DFT results

Within HSEsol, a neutral vacancy on the Nb sublattice (V$_{\mathrm{Nb}}$) in Nb$_{2}$Pd$_{9}$Zn in P4/mmm, no. 123 (24-atom supercell) is found to have a DOS within ~0.4 eV of E$_{F}$ of 0.465 states/eV per atom.

Within LAK, Ta$_{2}$Nb$_{2}$C$_{5}$ in Cm, no. 8 is found to have a DOS within ~0.4 eV of E$_{F}$ of 0.332 states/eV per atom.